Calculated properties

aminated m-HfO$_{2}$(001) with 3.8 bridging NH$_{2}$/nm² and 3.8 bridging OH/nm², surface Hf atom (bonded to 6 O, and to O of the adsorbate; 1.6 Å below the adsorbate-free surface's top heavy atom) beside reacted CoCp(CO)2 (turned into C7H7CoNO2 (with NH2 from the slab, on Hf)), coverage 0.95 per nm²
functional: r²SCAN ΔSCF on r²SCAN+rVV10 geometries
remark: its lab check passed, but had no case like this; the surface is metastable, as it has a lower form; other products may be lower; less sure for a transition metal in a compound
initial-state Hf 4f7/2 chemical shift referenced to the substrate signal: -0.03 eV

Sr-substituted polar orthorhombic Hf$_{0.5}$Zr$_{0.5}$O$_{2}$ with Sr on 3.12% of cation sites and 1.56% of the O sites vacant to compensate it, clamped to the polar phase's (111) plane at 0% biaxial strain, in its own lowest orientation, one quasi-random Zr16Hf15SrO63 cell
functional: r²SCAN+rVV10
mean q$_{B}$(Sr): 1.59 e
mean q$_{B}$(Hf): 2.73 e
mean q$_{B}$(Zr): 2.69 e
mean q$_{B}$(O): -1.36 e

am-InGaZnO$_{4}$, O atom (bonded to 1 In and 2 Ga; 2.56 Å from the defect) at an O vacancy holding one H (charge -1; as H on metal; the missing O was bonded to 1 In, 1 Ga and 1 Zn; nearest metals Ga at 1.7 Å, Zn at 1.7 Å, In at 2.4 Å, Ga at 2.6 Å and In at 2.9 Å)
functional: DFT-r2SCAN
remark: not checked against measurements; a learned potential made the glass; it may ionize in a larger cell; metals trap two of the electrons, and in HSE06 such forms are almost never as stable as charge +1; without the cell's charged background, about 0.2 eV higher per unit of positive charge; with the core hole its sign may differ
O 1s binding energy shift in the initial-state approximation, relative to the O mean in the pristine film: -0.37 eV
defect-induced initial-state shift in the O 1s binding energy of the same atom: -0.17 eV

reaction RhO(chd)* → Rh(chd)* + O* on Rh(100), chd: 1,3-cyclohexadiene
functional: r²SCAN+rVV10//rev-vdW-DF2
remark: this method puts whole depositions too far uphill
reaction energy relative to isolated adsorbed species, without coadsorbate interactions: -0.09 eV

amorphous In-Zn-O with In:Zn = 2:1, Zn atom (bonded to 5 O; 2.81 Å from the defect) at interstitial H (charge -1; as a hydroxyl; nearest metals Zn at 2.4 Å, In at 2.5 Å, Zn at 2.8 Å, Zn at 2.8 Å and Zn at 2.9 Å)
functional: DFT-r2SCAN
remark: not checked against measurements; a learned potential made the glass; it may ionize in a larger cell; metals trap two of the electrons, and in HSE06 such forms are almost never as stable as charge +1; includes a lasting rearrangement of the glass; without the cell's charged background, about 0.2 eV higher per unit of positive charge; with the core hole its sign may differ
Zn 1s binding energy shift in the initial-state approximation, relative to the Zn mean in the pristine film: -0.02 eV
defect-induced initial-state shift in the Zn 1s binding energy of the same atom: -0.03 eV

amorphous In-Zn-O with In:Zn = 1:5, Zn atom (bonded to 4 O; 3.96 Å from the defect) at interstitial H (charge +1; as a hydroxyl; nearest metals Zn at 2.3 Å, Zn at 2.4 Å, Zn at 2.5 Å, Zn at 2.5 Å and Zn at 2.8 Å)
functional: DFT-r2SCAN
remark: not checked against measurements; a learned potential made the glass; without the cell's charged background, about 0.2 eV higher per unit of positive charge; with the core hole its sign may differ
Zn 1s binding energy shift in the initial-state approximation, relative to the Zn mean in the pristine film: -0.24 eV
defect-induced initial-state shift in the Zn 1s binding energy of the same atom: 0.01 eV

•Si≡Si3 defect near the HfO$_{2}$/Si(001) interface, 0.6 Å into the Si from interface 1, the upper (001) face of Si against HfO2, total charge -1, reaction: Si-H → H in one of that atom's back bonds
functional: DFT-r2SCAN
remark: one path at one site in one model; a carrier stays in the bands, so the reacting atoms have another charge; only H's modes are counted; the same calculation in HSE06 missed its lab check
zero-point energy correction to the forward activation energy, with hydrogen: -0.053 eV
change in forward barrier height due to zero-point energy, deuterated: -0.037 eV
ΔZPE‡_rev (H): -0.016 eV
ZPE correction to the reverse activation energy (D): -0.011 eV
ZPE correction to the reaction energy (H): -0.037 eV
zero-point energy contribution to ΔE of reaction, with deuterium: -0.026 eV

SiO$_{2}$ (amorphous, densified), reaction Si-O + HCl → Si-Cl + H-O of one molecule with one Si-O bond, at one 1.63 Å bond picked as typical, with the attacked Si bonded to 4 O, and the leaving O to 2 Si at an angle of 124° to the bond, at the transition state
functional: r²SCAN+rVV10
remark: the glass is a bond-switching model; the attacked bond doesn't fully break
imaginary frequency (rest of the glass fixed): 128 cm⁻¹
separation between the Si under attack and the departing O: 1.79 Å
separation between the Si under attack and the incoming molecule's Cl: 2.63 Å
distance d(Cl–H) between the molecule's Cl and the H being transferred: 1.66 Å
separation between the departing oxygen and the hydrogen being transferred: 1.07 Å